Calculated properties

Calculations on magnesium zinc oxide (Mg$_{5}$ZnO$_{6}$) (C2/m) with r2SCAN yield a formation enthalpy of -2.79 eV per atom.
With BLYP, we obtain for FeCoNi (I4mm) (remark: doubtful: it includes the strain energy of another functional's geometry) a formation enthalpy of 0.04 eV per atom.